Calculated properties

Within a mean-field microkinetic model on rev-vdW-DF2 (worse than guessing on published processes), thermal atomic layer deposition of Mo on Mo(111) from MoO2Cl2 and CH3OH, with MoO2Cl2 dosed first (doses: 10 Pa for 2 s then 100 Pa for 10 s, with 5 s purges) (remark: this model missed its lab check; no growth of Mo, with solid MoO2 favoured; that may be false, as this functional puts deposition too far uphill) is found to have a net Mo growth per cycle (100 °C) of 0.00 atoms/nm², a net Mo growth per cycle (300 °C) of 0.00 atoms/nm² and a net Mo growth per cycle (400 °C) of 0.00 atoms/nm².